First-principles data

| Crystal | Case | Functional | Remark | Migration energy for exchange with a neighbouring Nb vacancy [eV] |
|---|---|---|---|---|
| Ga_Nb substitutional defect in amorphous NbN | unweighted average over sites | r²SCAN | not checked against measurements; a learned potential made the glass; some hops end in hardly any well; only 2 sites gave a value; sites were chosen for an easy hop of the host's atom | 0.28 |